Computed values

HSE06 hybrid DFT run on o-HfO2 [Pca21], (C_{O}–H_{i}) defect complex, charge 0, spin 1/2, on the O site with 3 Hf at a mean 2.10 Å, about C1 symmetry, nucleus: O with 3 Hf at 2.04 to 2.19 Å, 2.62 Å from the atom with the most spin (remark: this charge is never the stable one; the electron may be partly the host's own) finished: isotropic part of the ¹⁷O hyperfine tensor = -21.4 MHz, electron–nuclear dipolar coupling constant T for ¹⁷O (A∥ = A_iso + 2T) = -9.02 MHz, ¹⁷O quadrupole coupling constant = 1.52 MHz, quadrupolar asymmetry parameter η_Q = 0.51, spin-up minus spin-down electron count in the atom's Voronoi cell = 0.054 electrons, s-orbital spin population in the atom's PAW sphere = 0.003 electrons
PBEsol on HSE06 geometries run on m-ZrO2, (Al_{Zr}–V_{O}) defect complex, charge +2, spin 1/2, on the O site with 3 Zr at a mean 2.09 Å, about C1 symmetry, nucleus: O with 3 Zr at 2.02 to 2.23 Å, 2.58 Å from the atom with the most spin finished: isotropic part of the ¹⁷O hyperfine tensor = -12.0 MHz, electron–nuclear dipolar coupling constant T for ¹⁷O (A∥ = A_iso + 2T) = -12.7 MHz, ¹⁷O quadrupole coupling constant = -1.44 MHz, spin-up minus spin-down electron count in the atom's Voronoi cell = 0.080 electrons